[DFT-HSE06] ordered Ga0.25Al1.75NP (Cm, no. 8): calculated largest E_g near the Fermi energy = 0.314 eV, calculated HOMO-LUMO energy gap ΔE_HL = 0.314 eV
[DFT-HSE06] YVO4 (I41/amd): calculated largest E_g near the Fermi energy = 4.490 eV, calculated HOMO-LUMO energy gap ΔE_HL = 4.490 eV [expt.: band gap 3.7 eV (host lattice of activated phosphor)]
[r²SCAN+rVV10] Zr2TiGeO8 (I-4, no. 82), Al_Ge center, 1/4 substitution: calculated largest E_g near the Fermi energy = 3.491 eV, calculated HOMO-LUMO energy gap ΔE_HL = 0.000 eV
[DFT-HSE06] Ca3Al2O6 (I4/mmm): calculated largest E_g near the Fermi energy = 4.210 eV, calculated HOMO-LUMO energy gap ΔE_HL = 4.210 eV
[DFT-HSE06] SnPSe3 (P21/c, no. 14): calculated largest E_g near the Fermi energy = 2.375 eV, calculated HOMO-LUMO energy gap ΔE_HL = 2.375 eV [expt.: band gap 1.73 eV (single crystal)]
[DFT-HSE06] ordered ZnS0.25Se0.75 (P-4m2, no. 115), Cu_Zn center (next to 4 Se), 1/16 substitution: calculated largest E_g near the Fermi energy = 1.986 eV, calculated HOMO-LUMO energy gap ΔE_HL = 0.000 eV
[r²SCAN+rVV10] Al6BAs7 (R3m, no. 160), Ga_Al center (site 2 of 6), 1/24 substitution: calculated largest E_g near the Fermi energy = 0.591 eV, calculated HOMO-LUMO energy gap ΔE_HL = 0.591 eV
[DFT-HSE06] Al4PAsSb2 (P3m1), neutral Al vacancy (next to 3 P and 1 Sb), 32-atom cell (remark: doubtful: the moment doesn't fit the electron count, so bands are partly filled on this k-mesh): calculated largest E_g near the Fermi energy = 0.550 eV, calculated HOMO-LUMO energy gap ΔE_HL = 0.000 eV, net spin magnetisation per cell = 2 μ_B, maximum site-projected spin moment = 0.354 μ_B
[HSE12] Cs2ReFBr5 (I4mm, no. 107), V_Br⁰ center (site 1 of 2), 36 atoms/cell (remark: not the ground state; doubtful): calculated largest E_g near the Fermi energy = 2.011 eV
[PBEsol+D3(BJ)] SiBiTe3, Sn substituting for Bi in a sheet, 25% Sn: calculated largest E_g near the Fermi energy = 0.829 eV, calculated HOMO-LUMO energy gap ΔE_HL = 0.000 eV
[PBE0] Cu2HgSiS4 (Pmn21, no. 31): calculated largest E_g near the Fermi energy = 2.334 eV, calculated HOMO-LUMO energy gap ΔE_HL = 2.334 eV
[HISS] Ca4LaB3O10 (Cm), S substituting for O (site 2 of 6), 1 in 20: calculated largest E_g near the Fermi energy = 6.358 eV, calculated HOMO-LUMO energy gap ΔE_HL = 6.358 eV